When a defect pair of C-site S and Si-site vanadium in 4H-SiC (4H polytype, charge +3, on the C site with 4 Si at 1.89 Å and the Si site with 4 C at 1.88 to 1.89 Å, atom: V with 4 C at 1.90 to 2.19 Å, 1 S at 2.47 Å and 3 Si at 2.58 to 2.59 Å, part of the defect) is calculated with PBEsol ΔSCF on r2SCAN geometries (remark: such values missed their lab check, which had only other elements; less sure, as charge may have moved towards the hole), the core-level shift of the V 2p binding energy, referenced to vanadium (V) substituting for Si in charge state +1 is 0.72 eV.